Simulation summary

formula, symmetry, system, functional, remark, result
YIr4Ga6, I-42m, "(001) surface, 9.2 Å film", hybrid DFT (HSE06), doubtful: it includes the strain energy of another functional's geometry, E_surf 1.72 J/m²
TiPt4Ni3Si8, Pm, "Co substituting for Pt (site 2 of 4), 1 in 8", optPBE-vdW, -, density of electronic states g(E) within roughly 0.4 eV on either side of the Fermi level 0.420 states/eV per atom
CaMgAl, P-62m, "(10-10) surface, 13.5 Å film", DFT (PBEsol), doubtful, density of electronic states g(E) within roughly 0.2 eV on either side of the Fermi level 0.626 states/eV per atom
(110) Cs2NaCrF6 surface, Fm-3m, 12.2 Å thin film, r2SCAN+rVV10, -, ionization energy 5.16 eV